Q: What does HSE06 hybrid DFT give for Ga-site Be adjacent to Ga-site Zn (Be$_\text{Ga}$–Zn$_\text{Ga}$) in gallium mononitride (charge -1, spin 1/2, about C1 symmetry, nucleus: Be with 4 N at 1.80 to 1.83 Å, part of the defect, 1.81 Å from the atom with the most spin)?
A: The principal ⁹Be hyperfine value (smallest in size) is 1.99 MHz, the principal ⁹Be hyperfine value (middle in size) is 4.65 MHz and the principal ⁹Be hyperfine value (largest in size) is 5.22 MHz.